Simulation summary

A nanosheet of ordered Sn0.5Ge0.5Se2 was studied in HSE06+D3(BJ), where its electron affinity equals 5.35 eV. A nanosheet of Cl3Cr was studied in hybrid DFT (HSE06), where its electron affinity equals 4.35 eV. Within DFT-PBE, a nanosheet of SSc2SeTe (remark: doubtful) is found to have an electron affinity of 4.58 eV. A nanosheet of CaCl2 (isotropic in-plane strain of -1.2%) was studied in hybrid DFT (HSE06), where its electron affinity equals 1.86 eV. A nanosheet of ordered W0.5Mo0.5S2 (+3% in-plane uniaxial strain perpendicular to the shortest lattice vector, other dimensions fixed) was studied in vdW-DF, where its electron affinity equals 4.58 eV. Within DFT (LDA), a sheet of SnS (+1.6% uniaxial strain along a shortest lattice vector) (remark: doubtful: the k-points may have missed a band edge, or a crossing of bands) is found to have an electron affinity of 3.47 eV. A nanosheet of GeSb2Se2Te2 (isotropic in-plane strain of +3.6%) was studied in DFT (LDA) (remark: doubtful), where its electron affinity equals 6.13 eV. A nanosheet of PtSSe (isotropic in-plane strain of +1.6%) was studied in rev-vdW-DF2 (remark: doubtful), where its electron affinity equals 4.30 eV. Within rev-vdW-DF2, a nanosheet of BrOSb is found to have an electron affinity of 5.20 eV. Within DFT-PBEsol, a sheet of In4Te2SeS (remark: doubtful) is found to have an electron affinity of 4.21 eV. A nanosheet of S2Ti (with the lattice vectors of HfS2) was studied in DFT (LDA), where its electron affinity equals 5.77 eV. A sheet of InGaSe3 was studied in DFT (LDA) (remark: doubtful), where its electron affinity equals 6.09 eV. A nanosheet of ordered MoS0.5Se1.5 (+4% uniaxial strain along the shortest lattice vector) was studied in hybrid DFT (HSE06) (remark: doubtful), where its electron affinity equals 3.98 eV. A nanosheet of AlGaIn4Se3Te3 (isotropic in-plane strain of -0.75%) was studied in DFT-PBE (remark: doubtful), where its electron affinity equals 3.85 eV. Within DFT-PBEsol, a nanosheet of MoTe2 (+1.6% in-plane uniaxial strain perpendicular to the shortest lattice vector, other dimensions fixed) is found to have an electron affinity of 3.83 eV. Within HSE06@PBE, a nanosheet of GaTe (uniaxial ΔL/L_0 = +2% along the in-plane direction orthogonal to a shortest lattice vector) is found to have an electron affinity of 3.16 eV.